DFT results

Formula & System & Method & Si–Cl distance of the newly created bond at the product geometry [Å] \\
\hline
Si(100)-(2×1), with one H on each dimer atom & etch step (*Si)2(*SiH)Si• + BCl3(g) → (*Si)2(*SiH)SiCl + BCl2(g) (the dangling bond taking Cl from BCl3), 1.18 nm² cell & r²SCAN+rVV10 & 2.08 \\